Simulation summary

ordered In0.2Al0.8Sb (I-4) | HSE06 | enthalpy of formation -0.28 eV/atom
La4Zn4Ge2InSn (Imm2) | PBEsol | enthalpy of formation -0.59 eV/atom
MgZn3S4 (Pmm2) | r2SCAN | enthalpy of formation -1.16 eV/atom
MgTiPtZn (F-43m) | PET-OMat-S (machine-learned potential) | enthalpy of formation -0.59 eV/atom
Zr3Rh2AuAl3 (P-62m) | PET-MAD-S 1.6 (machine-learned potential) | enthalpy of formation -0.84 eV/atom
Ta3NbRh4In2 (Amm2) | PBEsol | enthalpy of formation -0.40 eV/atom
SrMg2O3 (Immm) | GAM | enthalpy of formation -2.23 eV/atom
InB2N2P (I-4m2) | PET-OMAD-S (machine-learned potential) | enthalpy of formation -0.08 eV/atom
BaSiF6 (Fm-3m) | LDA | enthalpy of formation -3.67 eV/atom [lab value: BaSiF6 (R-3m): formation enthalpy = -2894 kJ/mol, or -3.749 eV/atom (298 K)]
VPd2Ag (P4/mmm) | vdW-DF-C09 | enthalpy of formation -0.18 eV/atom
ordered KCd0.5Zn0.5P (P-6m2) | PET-OMat-S (machine-learned potential) | enthalpy of formation -0.38 eV/atom
ordered PbGeSe0.5Te1.5 (R-3m) | PBEsol | enthalpy of formation -0.23 eV/atom
W6GeSi2 (P-62m) | PET-OMat-S (machine-learned potential) | enthalpy of formation 0.11 eV/atom
BaPdAgZn (R3m) | r2SCAN-L | enthalpy of formation -0.42 eV/atom
TlSnI3 (R-3) | PBEsol | enthalpy of formation -0.71 eV/atom
CsK2BiF6 (R3) | PBEsol | enthalpy of formation -2.66 eV/atom
In3Bi2 (P-3m1) | PBEsol+D3 (remark: doubtful: it includes the strain energy of another functional's geometry) | enthalpy of formation 0.07 eV/atom
Ba2Co2RhAuB4 (C222) | PET-OMat-S (machine-learned potential) | enthalpy of formation -0.13 eV/atom
CaMgGe (P4/nmm) | r2SCAN | enthalpy of formation -0.64 eV/atom
Sn2PbGe3Te6 (P1) | SevenNet-l3i5 (machine-learned potential) | enthalpy of formation -0.20 eV/atom
NbNiAl2 (Pmmn) | r2SCAN | enthalpy of formation -0.40 eV/atom
Au2ZrP2 (P-3m1) | r2SCAN | enthalpy of formation -0.45 eV/atom
Pb2HfNbO6 (R3m) | HSE06 | enthalpy of formation -2.21 eV/atom
MoCu (P63/mmc) | HSE06 | enthalpy of formation 1.25 eV/atom